First-principles data

1. GeLa2S (R-3m, rhombohedral), (10-14) surface: r2SCAN+rVV10 surface energy σ 0.79 J m-2
2. Mo3Se4 (R-3, rhombohedral), (21-31) surface: r2SCAN surface energy σ 0.40 J m-2
3. orthorhombic GaLaO3, (001) surface: r2SCAN+rVV10 surface energy σ 1.61 J m-2
4. Ba2CuLuO4 (P4/mmm, tetragonal), (201) surface: r2SCAN (remark: may be polar) surface energy σ 0.90 J m-2